harmonic transition-state theory on RPBE//rev-vdW-DF2 run on CH2CH(ads) → C2H2(ads) + H(ads) on the Ir(111) surface finished: log10(k1/s⁻¹), forward step, T = 200 °C = 10.0, log10(k1/s⁻¹), forward step, T = 300 °C = 10.5, log10(k1/s⁻¹), forward step, T = 400 °C = 10.9, log10 of the reverse rate constant in s⁻¹ at 300 °C, per site at unit coverages = 6.9
harmonic transition-state theory on rev-vdW-DF2 run on the reaction Ti(N(CH3)2)2Cl2* → Ti(CH3NCH2)(N(CH3)2)Cl2* + H* on N/Ti-terminated TiN(100) (remark: this method missed its lab check on barriers; the barrier may be too low, as DFT didn't follow the whole path) finished: log10(k1/s⁻¹), forward step, T = 200 °C = -2.7, log10(k1/s⁻¹), forward step, T = 300 °C = 0.2, log10(k1/s⁻¹), forward step, T = 400 °C = 2.3, log10 of the reverse rate constant in s⁻¹ at 300 °C, per site at unit coverages = 7.4, log10 of the reaction probability per incident gas molecule at 300 °C = 0.0
harmonic transition-state theory on RPBE//rev-vdW-DF2 run on *SiHI → *SiI + *H on t-MoSi2(112) (tetragonal phase, Si-terminated) (remark: the surface itself rearranges) finished: log10(k1/s⁻¹), forward step, T = 200 °C = 7.0, log10(k1/s⁻¹), forward step, T = 300 °C = 8.1, log10(k1/s⁻¹), forward step, T = 400 °C = 8.8, log10 of the reverse rate constant in s⁻¹ at 300 °C, per site at unit coverages = 5.7
harmonic transition-state theory on RPBE//rev-vdW-DF2 run on CNH2* → NH2* + C* on Si-terminated IrSi(011) (b < a < c setting) finished: log10(k1/s⁻¹), forward step, T = 200 °C = -1.0, log10(k1/s⁻¹), forward step, T = 300 °C = 1.4, log10(k1/s⁻¹), forward step, T = 400 °C = 3.1, log10 of the reverse rate constant in s⁻¹ at 300 °C, per site at unit coverages = 4.9
harmonic transition-state theory on optB88-vdW//rev-vdW-DF2 run on SiHI3(a) → SiI3(a) + H(a) on the Si-terminated (111) face of CoSi2 (remark: the same calculation in rev-vdW-DF2 missed its lab check on barriers; the saddle is mainly another motion than the bond's breaking) finished: log10(k1/s⁻¹), forward step, T = 200 °C = 9.3, log10(k1/s⁻¹), forward step, T = 300 °C = 9.9, log10(k1/s⁻¹), forward step, T = 400 °C = 10.4, log10 of the reverse rate constant in s⁻¹ at 300 °C, per site at unit coverages = 1.2, log10 of the reaction probability per incident gas molecule at 300 °C = -0.9
harmonic transition-state theory on rev-vdW-DF2 run on surface reaction Al(CH3)_ad → Al_ad + CH3_ad on Mo(110) (remark: this method missed its lab check on barriers; the saddle is mainly another motion than the bond's breaking) finished: log10(k1/s⁻¹), forward step, T = 200 °C = 4.5, log10(k1/s⁻¹), forward step, T = 300 °C = 5.7, log10(k1/s⁻¹), forward step, T = 400 °C = 6.5, log10 of the reverse rate constant in s⁻¹ at 300 °C, per site at unit coverages = 6.1
harmonic transition-state theory on RPBE//rev-vdW-DF2 run on NH2* + O* → NH* + OH* on Rh(111) finished: log10 of the forward rate constant in site⁻¹ s⁻¹ at 200 °C and unit coverages = 1.4, log10 of the forward rate constant in site⁻¹ s⁻¹ at 300 °C and unit coverages = 3.4, log10 of the forward rate constant in site⁻¹ s⁻¹ at 400 °C and unit coverages = 4.9, log10 of the reverse rate constant in s⁻¹ at 300 °C, per site at unit coverages = 3.7
harmonic transition-state theory on RPBE//rev-vdW-DF2 run on ScCl(ads) → Sc(ads) + Cl(ads) on mixed Al/Sc-terminated Al3Sc(111) (remark: the saddle has no imaginary mode on a rigid slab) finished: log10(k1/s⁻¹), forward step, T = 200 °C = 1.3, log10(k1/s⁻¹), forward step, T = 300 °C = 3.3, log10(k1/s⁻¹), forward step, T = 400 °C = 4.7, log10 of the reverse rate constant in s⁻¹ at 300 °C, per site at unit coverages = 12.5
harmonic transition-state theory on rev-vdW-DF2 run on reaction Ru(EtCp)* + O* → Ru* + cyclo[C(CH2CH3)(O)CHCHCHCH]* on Ru(10-15) (remark: this method missed its lab check on barriers; the saddle is only one stage's, and another may be higher; the barrier may be far too high, as the path may not begin at the reactant's lowest pose; DFT didn't follow the whole path) finished: log10 of the forward rate constant in site⁻¹ s⁻¹ at 200 °C and unit coverages = -15.7, log10 of the forward rate constant in site⁻¹ s⁻¹ at 300 °C and unit coverages = -10.7, log10 of the forward rate constant in site⁻¹ s⁻¹ at 400 °C and unit coverages = -7.2, log10 of the reverse rate constant in s⁻¹ at 300 °C, per site at unit coverages = 5.7
harmonic transition-state theory on RPBE//rev-vdW-DF2 run on CH3(a) → CH2(a) + H(a) on the Si-terminated (110) face of Mo3Si finished: log10(k1/s⁻¹), forward step, T = 200 °C = 1.6, log10(k1/s⁻¹), forward step, T = 300 °C = 3.4, log10(k1/s⁻¹), forward step, T = 400 °C = 4.6, log10 of the reverse rate constant in s⁻¹ at 300 °C, per site at unit coverages = 11.6
harmonic transition-state theory on rev-vdW-DF2 run on formation of Al(CH3CH(CH2)CH3)3Cl* and CoCl* from Al(CH3CH(CH2)CH3)3* and CoCl2* on the Al/Co termination of CoAl(110) (remark: this method missed its lab check on barriers; the program warned about an electronic state; only an estimate, as no saddle converged) finished: log10 of the forward rate constant in site⁻¹ s⁻¹ at 200 °C and unit coverages = 12.2, log10 of the forward rate constant in site⁻¹ s⁻¹ at 300 °C and unit coverages = 12.1, log10 of the forward rate constant in site⁻¹ s⁻¹ at 400 °C and unit coverages = 12.1, log10 of the reverse rate constant in s⁻¹ at 300 °C, per site at unit coverages = 11.7
harmonic transition-state theory on r2SCAN+rVV10//rev-vdW-DF2 run on AlI4* ⟶ AlI3* + I* at the Al-terminated (110) facet of γ-phase TiAl (remark: the same calculation in rev-vdW-DF2 missed its lab check on barriers; the slab's lower magnetic state isn't used; a reactant or product has no intact minimum) finished: log10(k1/s⁻¹), forward step, T = 200 °C = 11.7, log10(k1/s⁻¹), forward step, T = 300 °C = 11.8, log10(k1/s⁻¹), forward step, T = 400 °C = 11.8
harmonic transition-state theory on RPBE//rev-vdW-DF2 run on CH3NH2* → CH2NH2* + H* on Co/Si-terminated CoSi(100) finished: log10(k1/s⁻¹), forward step, T = 200 °C = 0.5, log10(k1/s⁻¹), forward step, T = 300 °C = 2.5, log10(k1/s⁻¹), forward step, T = 400 °C = 3.9, log10 of the reverse rate constant in s⁻¹ at 300 °C, per site at unit coverages = 7.2, log10 of the reaction probability per incident gas molecule at 300 °C = -7.9
harmonic transition-state theory on RPBE//rev-vdW-DF2 run on the reaction Si2Cl6* → SiCl2SiCl3* + Cl* on Si-terminated TaSi2(10-12) (remark: the reactant is unbound in this method, so this means little) finished: log10(k1/s⁻¹), forward step, T = 200 °C = 4.4, log10(k1/s⁻¹), forward step, T = 300 °C = 5.7, log10(k1/s⁻¹), forward step, T = 400 °C = 6.7
harmonic transition-state theory on r2SCAN+rVV10//rev-vdW-DF2 run on reaction cyclo[CCCHCHCHCH]* → CHCHCHCHCC* on Mo/N-terminated β-Mo2N(001) (remark: the same calculation in rev-vdW-DF2 missed its lab check on barriers) finished: log10(k1/s⁻¹), forward step, T = 200 °C = -1.2, log10(k1/s⁻¹), forward step, T = 300 °C = 1.3, log10(k1/s⁻¹), forward step, T = 400 °C = 3.1, common logarithm of the rate constant of the back reaction in s⁻¹ at 300 °C = 3.1
harmonic transition-state theory on optB88-vdW//rev-vdW-DF2 run on dissociation step *Al(C2H5)Cl → *AlCl + *C2H5 on the (110) facet of IrAl terminated by both Al and Ir (remark: the same calculation in rev-vdW-DF2 missed its lab check on barriers) finished: log10(k1/s⁻¹), forward step, T = 200 °C = 5.2, log10(k1/s⁻¹), forward step, T = 300 °C = 6.5, log10(k1/s⁻¹), forward step, T = 400 °C = 7.3, log10 of the reverse rate constant in s⁻¹ at 300 °C, per site at unit coverages = 5.4